Within DFT-r2SCAN, MgZnNbO2F3 (Pmn21) is found to have an atomic volume of 11.2 Å³ per atom.
Within r2SCAN with the coupling to phonons, LiIn3Se4 (Pm-3m) is found to have a linear specific heat coefficient at the r2SCAN level of 6.13 mJ/(mol K²).
CuCd3AlTe5 (P1) was studied in HSE06 with spin-orbit coupling, where its HSE06 direct–fundamental gap difference including SOC equals 0.00 eV and its HSE06 energy gap without minus with spin-orbit interaction equals 0.25 eV.
Na2CaSiS4 (P21212) (temperature: 300) was studied in Boltzmann equation in r2SCAN, where its average relative linewidth ⟨Γ/ω⟩ at room temperature from the r2SCAN phonon Boltzmann equation equals 10.37 %.
Within DFT-PBEsol, a (10-11)-oriented TiTaN2 surface (P63/mmc) is found to have a work function of 3.51 eV.
Within DFT-r2SCAN, VO (Cmcm) is found to have a volumetric mass density of 5.71 g/cm³, a ΔE vs. competing phases of 44 meV per atom and a cohesion energy of 5.98 eV/atom. Experiment gives VO (Fm-3m) a density of 5.758 g/cm³. Experiment gives VO (cubic, Fm-3m) a cohesive energy of 6.1555 eV per atom (0 K).
Bi14O14(TeO3)4Te3 (Fmm2) was studied in Meep, on r2SCAN+rVV10 with the gap of HSE06, where its wire-grid extinction ratio (ER) at λ = 248 nm equals 41.8 dB and its WGP transmittance at 248 nm equals 43 %.
a (111)-oriented Sc8O7N surface (Fm-3m) was studied in DFT-r2SCAN, where its surface energy per unit area equals 1.36 J/m^2.
Within DFT-r2SCAN, the (100) surface of NbCuGa2 (P4/mmm) is found to have a surface energy per unit area of 1.76 J/m^2.
Cs4ZnSnBi2Te2 (P-4m2) was studied in DFT-HSE06, where its atomic volume equals 42.8 Å³ per atom.
Within r2SCAN+rVV10, Cs2AlOHF5 (P2) is found to have a volumetric mass density of 4.05 g/cm³ and a cohesion energy of 4.45 eV/atom.
Within Meep, on r2SCAN with the gap of HSE06, SrCa6Pd3O12 (P2/c) is found to have a wire-grid extinction ratio (ER) at λ = 193 nm of 46.8 dB.
Within isotropic Eliashberg theory in r2SCAN, Mg3B5C (P-6m2) (spin-orbit: if heavy) is found to have a superconducting critical temperature Tc from the isotropic Eliashberg equations of 5.0 K.
Within DFT-r2SCAN, Zr3GeC (Cmcm) is found to have an atomic volume of 17.5 Å³ per atom.
Within r2SCAN+rVV10, Ni5SnTe2 (I4/mmm) (remark: the magnetic order is undecided) is found to have a max. atomic moment of 0.19 μB, a net magnetization of 0.00 T, an abs((N_↑ − N_↓)/(N_↑ + N_↓)) at EF of 0.00 % and an energy gain of the FM state over the most stable alternative spin configuration of -1 meV per magnetic atom.
Within DFT-r2SCAN, ReB2-type WB2 (P63/mmc) (no spin) is found to have a volumetric mass density of 11.93 g/cm³, a cohesion energy of 7.15 eV/atom and a DOS(EF) of 0.107 per eV per atom. In the lab, WB2 (hexagonal) shows a density of 12.75 g/cm³.
Within DFT-r2SCAN, Sc2TaCo3 (Cmmm) is found to have a volumetric mass density of 8.18 g/cm³, a ΔE vs. competing phases of -10 meV per atom, a cohesion energy of 5.33 eV/atom and a DOS(EF) of 0.33 per eV per atom.
lithium nickel oxide (LiNiO2) (C2/m) was studied in r2SCAN+U, where its K0 equals 136 GPa.
CsBiO2 (C2/c) was studied in r2SCAN+rVV10, where its K0 equals 27 GPa.
ScMgZn2 (Fm-3m) was studied in DFT-r2SCAN, where its r2SCAN electron-phonon resistivity at room temperature in the lowest-resistivity direction equals 9.80 μΩ·cm, its r2SCAN electrical resistivity anisotropy ratio (max/min) equals 1.00, its electrical resistivity due to phonon scattering at 77 K, calculated with Ziman's formula and the r2SCAN functional equals 1.57 μΩ·cm, its temperature coefficient of the phonon-limited resistivity at room temperature in r2SCAN equals 0.362 % per K, its Drude relaxation time at room temperature equals 15.6 fs and its Drude plasma frequency calculated with r2SCAN equals 5.67 eV.
Within DFT-r2SCAN, a (11-20)-oriented SiBCP surface (R3m) is found to have an ionization potential (IP) of 5.37 eV.
Tm6IrPt6Au (R-3) was studied in DFT-r2SCAN (remark: 4f moments left out), where its magnetic moment equals 0.00 μ_B/atom.
Na3TlF6 (P31c) was studied in r2SCAN+rVV10, where its volumetric mass density equals 4.55 g/cm³, its ΔE vs. competing phases equals 48 meV per atom and its cohesion energy equals 3.70 eV/atom.
BaLa2O4 (Fd-3m) was studied in DFT-r2SCAN, where its K0 equals 93 GPa.
a (010)-oriented Zn5(NO3)2(OH)8·2H2O surface (C2/m) was studied in r2SCAN+rVV10, where its surface energy per unit area equals 0.45 J/m^2.
a (210)-oriented MgAuZn2 surface (F-43m) was studied in DFT-r2SCAN (remark: perhaps lowered by a distortion), where its surface energy per unit area equals 0.79 J/m^2.
GeSiAs2 (Cm) was studied in DFT-r2SCAN, where its static relative permittivity equals 5.8.
Within DFT-r2SCAN, ZrTi2 (C2/m) is found to have an atomic volume of 19.4 Å³ per atom.
The (1-14) surface plane of Sm2Hg2W3O12(SO4) (P1) was studied in r2SCAN+rVV10 (remark: perhaps lowered by a distortion), where its surface energy per unit area equals 0.64 J/m^2.
PbLuMn2Te8 (P3m1) was studied in r2SCAN+rVV10, where its volumetric mass density equals 6.82 g/cm³, its ΔE vs. competing phases equals 118 meV per atom, its cohesion energy equals 3.38 eV/atom and its DOS(EF) equals 0.26 per eV per atom.
Within r2SCAN+U, a (10-14)-oriented NiPd(BO3)2 surface (R-3) is found to have an ionization potential (IP) of 7.21 eV.
Within DFT-HSE06, rubidium disilicate (Rb2Si2O5) (C2/c) (temperature: 300) is found to have a lattice thermal conductivity along the c axis at room temperature (BTE, HSE06) of 0.48 W/(m K).